Simulation summary

| formula | space group | method | electronic contribution to the dielectric constant from r2SCAN | experiment |
|---|---|---|---|---|
| Ca₃VN₃ | Cmcm | r2SCAN meta-GGA | 7.39 | - |
| NaPaO₃ | Pm3̄m | r2SCAN meta-GGA | 3.98 | - |
| BeZnSi₂As₄ | I4̄ | r2SCAN meta-GGA | 10.30 | - |
| PtIn₆Ga₂O₈ | Fm3̄m | r2SCAN meta-GGA | 6.63 | - |
| Rb4SBr2 | I41/amd | r2SCAN meta-GGA | 2.71 | - |
| Cu₇AgP₁₆ | P1 | r2SCAN meta-GGA | 14.35 | - |
| AgAlTe2 | I-42d | r2SCAN meta-GGA | 7.58 | - |
| BaMg₂O₃ | Immm | r2SCAN meta-GGA | 3.54 | - |
| ordered Cd₀.₈Zn₀.₂Se | I4̄ | r2SCAN meta-GGA | 6.54 | - |
| Be2PbGeP4 | I-4 | r2SCAN meta-GGA | 11.82 | - |
| ordered BSe₀.₉₃₇₅S₀.₀₆₂₅ | Cm | r2SCAN meta-GGA | 6.71 | - |
| Zn(NO3)2·2H2O | P21/c | r2SCAN meta-GGA | 2.52 | - |
| beta-HfMo2O8 | C2/c | r2SCAN meta-GGA | 4.47 | - |
| CaFe2O4-type MgAl₂O₄ | - | r2SCAN meta-GGA | 3.09 | MgAl2O4 (Fd-3m): electronic permittivity 2.96 (square of refractive index) |
| olivine-type Mg₂SnSe₄ | - | r2SCAN meta-GGA | 6.18 | - |
| Bi₃O₂S₃ | I4/mmm | r2SCAN meta-GGA | 11.89 | - |
| Ag2InGaTe2Se2 | C2 | r2SCAN meta-GGA | 8.92 | - |
| KZnAs | P6₃/mmc | r2SCAN meta-GGA | 8.37 | - |
| CdZn₂O₃ | Cmc2₁ | r2SCAN meta-GGA | 5.21 | - |
| CuIn₃P₂Te₂ | P4̄m2 | r2SCAN meta-GGA | 11.65 | - |
| CuIn₅Te₈ | C2 | r2SCAN meta-GGA | 9.77 | - |
| HgAsO₃ | P3̄1m | r2SCAN meta-GGA | 4.19 | - |
| NaPrTe₂ | Fd3̄m | r2SCAN meta-GGA | 6.92 | - |
| BaHfSi3O9 | P-6c2 | r2SCAN meta-GGA | 2.82 | - |
| orthorhombic CaTiO3 | Pnma | r2SCAN meta-GGA | 5.64 | electronic permittivity 6 (from n squared) |
| Y2TiSnO7 | Imma | r2SCAN meta-GGA | 4.59 | - |
| CuAu-ordered In₀.₅Ga₀.₅P | - | r2SCAN meta-GGA | 9.57 | - |
| ordered Mg₀.₅Cd₀.₅O | P3m1 | r2SCAN meta-GGA | 3.92 | - |
| KLiSi2O5 | P21 | r2SCAN meta-GGA | 2.40 | - |
| AgZnGaSe₃ | I4̄2d | r2SCAN meta-GGA | 7.38 | - |
| Ag2CdSnSeS3 | Cm | r2SCAN meta-GGA | 7.41 | - |
| Ag2GeO3 | P212121 | r2SCAN meta-GGA | 5.43 | - |